TiN(111), with a full layer of O in the places of the next N, and H on one O in three, reaction O-H* + Si2Cl6 → O-Si(SiCl3)Cl2* + HCl (first ligand exchange; SiCl3 = trichlorosilyl), 0.93 nm² cell by RPBE//r²SCAN+rVV10 (remark: not checked against measurements) -> binding energy before reaction (negative if bound) 0.44 eV, reaction energy from separated reactants to separated products 0.92 eV, best-site reaction energy including product desorption, from separated reactants to separated products (best of the sites found) 0.71 eV, ΔE_rxn from the separated reactants to the adsorbed products, prior to desorption 0.95 eV, energy of desorption of the gaseous product -0.03 eV
V_O defect in the interface region of a-La2O3 on a-HfO2, 4.1 Å into the amorphous HfO2 from interface 2, at a site bonded to 3 Hf by HSE06 (remark: one site in one model) -> spin-only total magnetic moment of the supercell, charge state -1 1 Bohr magnetons, R_min(Hf-Hf) across the vacancy (charge -1) 3.25 Å, maximum Hirshfeld spin moment on a single atom (Hf), charge state -1 0.22 Bohr magnetons
reaction Zr(cyclo[C(CH3)CHCCHCH])* → Zr* + cyclo[C(CH3)CHCCHCH]* on Al-terminated D023-ZrAl3(110) by harmonic transition-state theory on RPBE//rev-vdW-DF2 -> log10(kf/s⁻¹) at 200 °C -11.3, log10(kf/s⁻¹) at 300 °C -7.0, log10(kf/s⁻¹) at 400 °C -4.0, 300 °C reverse rate constant per site at unit coverages, log10(k/s⁻¹) 5.8
a-Ni36Al24N40, melt-quenched, begun with parallel moments, atoms at rest by r²SCAN + Kubo-Greenwood on PBEsol geometries (remark: the same calculation in PBEsol missed its lab check on glasses; the true value may be far higher, owing to localization; functionals differ widely on it; some moments ended antiparallel, which may not be the lowest order; some light atoms bonded to each other; its elements have begun to separate, so it may depend on the cell's size; not fully relaxed; this functional tends to overestimate metals' moments; a learned potential made the glass) -> residual resistivity of the spin channel parallel to the starting moments 1400 μΩ cm, spin-resolved residual resistivity, spin antiparallel to the initial moments 1200 μΩ cm
amorphous In-Ga-Zn oxide (In:Ga:Zn = 1:1:4), In atom (bonded to 5 O; 2.92 Å from the defect) at interstitial H (charge -1; as H on metal; nearest metals Zn at 1.6 Å, Zn at 1.7 Å, In at 2.9 Å, In at 2.9 Å and Zn at 3.0 Å) by LAK on r²SCAN geometries (remark: such values missed their lab check, which had only other elements; a learned potential made the glass; usually not the lowest form at this charge) -> nuclear quadrupole interaction constant C_Q(¹¹⁵In) -256 MHz
antiparallel bilayer of WGe2N4 with its upper layer shifted 7/12 of the cell's long diagonal from AbBcBbA AcCbCcA stacking, sites lettered from the bottom, anions in capitals, AbBcBbA BaAcAaB is at 1/3 by r²SCAN+rVV10 (remark: not checked against measurements) -> ΔE vs. AbBcBbA BaAcAaB stacking 50.68 meV per unit cell, interlayer separation measured between the facing planes of atoms 2.999 Å
zinc blende GaAs [F-43m], point defect Ta_i, charge +1, spin 1, about C3v symmetry, nucleus: As with 4 Ga at 2.47 to 2.55 Å and 1 Ta at 2.83 Å, 2.83 Å from the atom with the most spin, mean of 3 alike by HSE06 (remark: the isotropic part lacks core polarization; in a test radical the isotropic part was over 25% off the all-electron value) -> ⁷⁵As hyperfine principal component A1 (ordered by increasing magnitude) -14.7 MHz, ⁷⁵As A-tensor principal value (second largest in magnitude) -20.4 MHz, arsenic-75 hyperfine tensor eigenvalue with the largest absolute value 32.0 MHz
amorphous 1:1:2 indium-gallium-zinc oxide, O atom (bonded to 2 In and 2 Zn; 3.58 Å from the defect) at interstitial H (charge -1; as a hydroxyl; nearest metals Ga at 2.3 Å, Ga at 2.4 Å, In at 2.8 Å, In at 2.8 Å and Zn at 2.9 Å) by r2SCAN (remark: not checked against measurements; a learned potential made the glass; it may ionize in a larger cell; metals trap two of the electrons, and in HSE06 such forms are almost never as stable as charge +1; includes a lasting rearrangement of the glass; without the cell's charged background, about 0.2 eV higher per unit of positive charge; with the core hole its sign may differ) -> O 1s binding energy shift in the initial-state approximation, relative to the O mean in the pristine film 0.14 eV, defect-induced initial-state shift in the O 1s binding energy of the same atom -0.21 eV
β-Si3N4(0001) functionalized with NH2 at 6.0/nm² and NH at 6.0/nm², band of the free N-H stretch of hydrogen-bonded NH2 bonded to Hf and Si (the higher in wavenumber of 2 such; one mode per cell) at the reacting site before the step N-H* + N-Hf(NH2)3* → (N)2Hf(NH2)2* + NH3 (earlier: HfCl4 binds at N-H and loses Cl as HCl, then NH3 replaces the grafted group's Cl with NH2, releasing HCl (three times)), 1.5 nm² cell by PBEsol (remark: not checked against measurements; rough, from few k-points) -> IR intensity per cell summed over both in-plane directions 25 km/mol
V2AlC [P63/mmc], vacancy-mediated migration of Y, on Al's site, paired with a vacancy of Al by optB86b-vdW on r²SCAN geometries (remark: the same calculation in r2SCAN missed its lab check; an upper bound) -> diffusion activation energy at constant vacancy concentration 0.47 eV
bixbyite In2O3, Ga_In–Zn_In, charge 0, spin 1/2, on the In site with 6 O at a mean 2.18 Å and the In site with 6 O at a mean 2.19 Å, about C1 symmetry, nucleus: In with 6 O at 2.13 to 2.21 Å, 2.21 Å from the atom with the most spin by PBEsol on HSE06 geometries (remark: a lower, rearranged state exists; the isotropic part lacks core polarization) -> isotropic hyperfine coupling constant a_iso for ¹¹⁵In -101 MHz, axial hyperfine parameter b for indium-115 (with A∥ = a + 2b) -2.29 MHz
the reaction SiHI3* → SiHI2* + I* on Ni-terminated δ-Ni2Si(100) (axes b < a < c) precovered with 15.3 Si per nm², 1.05 nm² cell by r²SCAN+rVV10//rev-vdW-DF2 (remark: not checked against measurements) -> energy of reaction with all species adsorbed separately -1.04 eV
V_O with 2 N substituting for 2 adjacent O, near the amorphous SiO2/amorphous InGaZnO4 interface, 0.8 Å into the amorphous InGaZnO4 from interface 1 by HISS (remark: one site in one model; shallow levels aren't counted; involves a charge at which two N have bonded as N2 or its anion; includes a wider rearrangement of the stack; its depth differs with its charge) -> most stable defect charge state with the Fermi energy at the amorphous InGaZnO4 valence-band edge 6 e
zircon-type ZrSiO4, F_O–V_O, charge 0, spin 1/2, about Cs symmetry, nucleus: Zr with 6 O at 2.11 to 2.27 Å and 1 F at 2.28 Å, 3.07 Å from the atom with the most spin by DD-PBE0 on HSE06 geometries (remark: hardly checked against measurements for such a metal; this charge is never the stable one; much of the isotropic part may be the PAW potential's error; the isotropic part is numerically unsure by about 3 MHz; the orbital term is left out, and may be large; the isotropic part lacks core polarization) -> isotropic ⁹¹Zr HFCC -47.2 MHz
hydroxylated α-Al2O3(0001), with 15.3 bridging OH per nm², band of the Al-O stretch of OH bonded to two Al and Hf (mixed with the Hf-O stretch of OH bonded to Hf; one mode per cell) at the reacting site after the step O-HfCl3* + H2O → O-HfCl2(OH)* + HCl (earlier: HfCl4 binds at O-H and loses Cl as HCl), 1.4 nm² cell by PBEsol (remark: not checked against measurements; the product may have lower forms; less sure, as it couples to atoms that were held; rough, from few k-points) -> IR intensity per cell summed over both in-plane directions 400 km/mol
single Sb adatom at a square-microfacet (A-type) step on the Cu(111) surface by PBEsol (remark: not checked against measurements) -> adsorption energy of the adatom attached to the step from the lower terrace, free-atom reference (negative = bound) -4.510 eV
hydroxylated α-cristobalite SiO2(101) with 4.9 single silanols per nm², reaction O-V(NEtMe)3* → O-V(NEtMe)(NMeCHMe)* + HNEtMe (hydrogen transfer between ligands; following O-H* + V(NEtMe)4 → O-V(NEtMe)3* + HNEtMe; the grafted V is bonded to one O of the surface), 1.63 nm² cell by ωB97M-V//r²SCAN+rVV10 (remark: not checked against measurements) -> reaction energy ΔEr to the isolated products 1.54 eV, reaction energy including product desorption, at the best site found 1.44 eV, ΔEr to the adsorbed product state, prior to desorption 0.62 eV, energy of desorption of the gaseous product 0.93 eV
4H-SiC, C_Si–S_C, 4H polytype, charge +1, spin 1/2, on the hexagonal site of C and the quasi-cubic site of Si, about Cs symmetry, nucleus: S with 3 Si at 2.13 to 2.15 Å, part of the defect, 2.45 Å from the atom with the most spin by DD-PBE0 on HSE06 geometries -> e²Qq/h of ³³S 14.9 MHz, atomic spin population (Voronoi partitioning) 0.042 electrons
a-In-Ga-O (cation ratio In:Ga = 1:2), Ga atom (bonded to 5 O; 3.67 Å from the defect) at interstitial H (charge -1; as a hydroxyl; nearest metals Ga at 2.3 Å, In at 2.5 Å, In at 2.5 Å, In at 2.8 Å and Ga at 3.1 Å) by HSE06 on r²SCAN geometries (remark: such values missed their lab check; a learned potential made the glass; metals trap two of the electrons, and in HSE06 such forms are almost never as stable as charge +1; includes a lasting rearrangement of the glass) -> NQCC C_Q for Ga-71 11.0 MHz
HfO2, primary knock-on hafnium atom, monoclinic baddeleyite structure, axes a < b < c, β = 99°, bonded to 7 O, 192-atom cell at 0 K, kicked along [-1 -0.09 0.02], 47° from pointing at a bonded neighbour, on a line that passes 0.8 Å from the O atom 3.5 Å ahead by r²SCAN molecular dynamics -> maximum kinetic energy of any atom other than the PKA at a recoil energy of 11.9 eV 1.8 eV, maximum kinetic energy of any atom other than the PKA at a recoil energy of 14.3 eV 1.1 eV, maximum kinetic energy of any atom other than the PKA at a recoil energy of 17.2 eV 1.7 eV, maximum kinetic energy of any atom other than the PKA at a recoil energy of 20.6 eV 2.3 eV, maximum kinetic energy of any atom other than the PKA at a recoil energy of 24.8 eV 3.2 eV, maximum kinetic energy of any atom other than the PKA at a recoil energy of 29.7 eV 4.0 eV
hexagonal GeO2, Al_Ge–F_O, charge -1, spin 1/2, about C1 symmetry by DD-PBE0 on HSE06 geometries (remark: this charge is never the stable one) -> combined contribution of all aluminum atoms to the net spin magnetisation 0.00 electrons, combined contribution of all fluorine atoms to the net spin magnetisation 0.12 electrons, combined contribution of all germanium atoms to the net spin magnetisation 0.52 electrons, combined contribution of all oxygen atoms to the net spin magnetisation 0.36 electrons
reaction of Mo(OH)2F4 with H2O to form Mo(OH)3F3 and HF in the gas phase by ωB97X-D3(BJ) -> Δ‡S at 298 K and 1 bar (singlet PES, referenced to separated reactants) -168.0 J/(mol K), change in zero-point energy on going from the free reactants to the singlet transition state 9.0 kJ/mol
amorphous 2:3:1 indium-gallium-zinc oxide, Zn atom (neighbours O at 1.91, 1.97, 2.01 and 2.05 Å; nearest metal Ga at 2.85 Å; 1.71 Å from the defect) at an O vacancy (charge +2; the missing O was bonded to 1 In, 1 Ga and 1 Zn; nearest metals Zn at 1.7 Å, Ga at 1.9 Å, In at 2.3 Å, Ga at 3.5 Å and Ga at 3.8 Å) by HSE06 ΔSCF on r²SCAN geometries (remark: not checked against measurements; a learned potential made the glass; without the cell's charged background, about 0.2 eV higher per unit of positive charge) -> Zn 2p chemical shift in binding energy, referenced to the average of all Zn sites in the defect-free film 0.63 eV
Ru(EtBz)(CHD)/O2/H2 thermal ALD of Ru on Ru(10-15), doses: 10 Pa for 2 s then 100 Pa for 10 s then 100 Pa for 10 s, with 5 s purges, PhEt: ethylbenzene, chd: 1,3-cyclohexadiene by a mean-field microkinetic model on optB88-vdW//rev-vdW-DF2 (worse than guessing on published processes) (remark: this model missed its lab check; every site acts as a step edge in the model; the precursor already loosens a ligand as it lands; the model has no sink for the precursor's carbon, so any that stays limits growth; no growth of Ru; that may be false, as this functional puts deposition too far uphill; a gap in growth may be false, as a full layer can jam in the model) -> net Ru loading per cycle at T = 100 °C 0.017 atoms/nm²